Task: estimate the PBEsol+DMFT result for the Va(Mo)⁰ defect in trigonal V₂WMoTe₈ in P3m1 (48-atom supercell).
Answer: maximum PM-phase persistent d-shell moment 0.785 Bohr magnetons and max. d-shell μ_inst 2.004 Bohr magnetons

Q: What does PBEsol+DMFT give for the monoclinic Pd₃Ag₂Sn(001) surface in P2/m (6.9 Å thin film)?
A: The maximum PM-phase persistent d-shell moment is 0.016 Bohr magnetons, the max. d-shell μ_inst is 0.625 Bohr magnetons and the mass enhancement m*/m is 1.015.

Q: What does PBEsol+DMFT give for rhombohedral Rb₂MnHgCl₆ in R3̄ (remark: not the ground state)?
A: The maximum PM-phase persistent d-shell moment is 4.826 Bohr magnetons and the max. d-shell μ_inst is 4.845 Bohr magnetons.

Task: estimate the PBEsol+DMFT result for the monoclinic W₂CoNi(010) surface in C2/m (5.5 Å thin film).
Answer: maximum PM-phase persistent d-shell moment 0.434 Bohr magnetons, max. d-shell μ_inst 1.524 Bohr magnetons and mass enhancement m*/m 1.408

Q: What does PBEsol+DMFT give for triclinic Cd₂CoAs₂O₈ in P1̄?
A: The maximum PM-phase persistent d-shell moment is 2.875 Bohr magnetons and the max. d-shell μ_inst is 2.900 Bohr magnetons.

Q: What does PBEsol+DMFT give for the Ni(Li) defect in beta-LiPb (with 25% nickel)?
A: The maximum PM-phase persistent d-shell moment is 0.083 Bohr magnetons and the max. d-shell μ_inst is 0.938 Bohr magnetons.

Q: What does PBEsol+DMFT give for the (110) surface of VCrMnGe in F-43m (6.1 Å film)?
A: The maximum PM-phase persistent d-shell moment is 2.772 Bohr magnetons and the max. d-shell μ_inst is 3.250 Bohr magnetons.

Task: estimate the PBEsol+DMFT result for the Ta(Fe)⁰ defect in rhombohedral Ta₂Fe₃Co in R3̄m (24-atom supercell).
Answer: maximum PM-phase persistent d-shell moment 0.855 Bohr magnetons and max. d-shell μ_inst 1.980 Bohr magnetons

Q: What does PBEsol+DMFT give for the hexagonal Mg₃Y₃RhPd₂(101̄0) surface in P6̄2m (6.3 Å thin film)?
A: The maximum PM-phase persistent d-shell moment is 0.023 Bohr magnetons, the max. d-shell μ_inst is 1.025 Bohr magnetons and the mass enhancement m*/m is 1.011.

Q: What does PBEsol+DMFT give for the Mn(Cu)⁰ defect in monoclinic CuMnSeTe in Cm (32-atom supercell)?
A: The maximum PM-phase persistent d-shell moment is 4.239 Bohr magnetons and the max. d-shell μ_inst is 4.306 Bohr magnetons.

Q: What does PBEsol+DMFT give for the Ag(W) defect in χ-WCo₃ (1 of 6 replaced)?
A: The maximum PM-phase persistent d-shell moment is 0.398 Bohr magnetons and the max. d-shell μ_inst is 1.504 Bohr magnetons.

Task: estimate the PBEsol+DMFT result for a sheet of FePb2C6N6 in P-3 (1 layer).
Answer: maximum PM-phase persistent d-shell moment 0.008 Bohr magnetons and max. d-shell μ_inst 1.433 Bohr magnetons